First-principles data

| Crystal | Space group | Functional | Result |
|---|---|---|---|
| rhombohedral Al2Co15La2 | R-3m, No. 166 | r²SCAN | closest Co–Co contact distance 2.35 Å; distance between the nearest cobalt and aluminum atoms 2.55 Å; distance between the nearest lanthanum and cobalt atoms 2.94 Å |
| K3Ba2PaS6 | C2/m | r²SCAN+rVV10 | stiffness coefficient c46 4.4 GPa |
| KEuBr3 | Cmcm | r²SCAN+rVV10 | K 3p orbital occupancy per atom 6.0; centre of gravity of the occupied K 3p states with respect to the top of the valence band -15.35 eV; Eu 5d orbital occupancy per atom 1.2; Eu 4f orbital occupancy per atom 7.0; centre of gravity of the occupied Eu 4f states with respect to the top of the valence band -0.10 eV; Br 4p orbital occupancy per atom 5.5 |
| Hf3Mn2Al | P4/mmm | r²SCAN | ε2 at 0.5 eV excluding the intraband (Drude) term 27; ε2 at 0.75 eV excluding the intraband (Drude) term 24; ε2 at 1 eV excluding the intraband (Drude) term 15; ε2 at 1.25 eV excluding the intraband (Drude) term 15; ε2 at 1.5 eV excluding the intraband (Drude) term 17; ε2 at 2 eV excluding the intraband (Drude) term 25 |
| cubic IrRuZrY | F-43m, No. 216 | r²SCAN | formation energy -0.71 eV/atom |
| monoclinic Sn2Au7Ca2 | C2/m, No. 12 | r²SCAN | mean atoms-in-molecules (AIM) basin volume for Ca 13.6 Å3; mean atoms-in-molecules (AIM) basin volume for Au 23.2 Å3; mean atoms-in-molecules (AIM) basin volume for Sn 23.3 Å3 |
| monoclinic FePSe | P21/c, No. 14 | r²SCAN | stiffness coefficient c46 -21.9 GPa |
| monoclinic In2Cu2Te3S | C2, No. 5 | r²SCAN+rVV10 | effective mass of electrons at an angle of 25° to the crystallographic a axis 0.069 m_e; electron effective mass along the b axis 0.079 m_e; conduction-band effective mass at 25° from the normal to the (001) plane 0.097 m_e |